KSnAs (space group P6_3mc) | HSE | calculated smallest direct gap: 0.882 eV
GeSb2SeTe3 (space group R3m), nanosheet, 1-layer | HSE | calculated smallest direct gap: 0.545 eV
Hf2TiS6 (space group C2/m) | rev-vdW-DF2 | calculated smallest direct gap: 0.338 eV
ordered MoS0.5Se1.5 (space group Cm), nanosheet, 1-layer | optB88-vdW | calculated smallest direct gap: 1.461 eV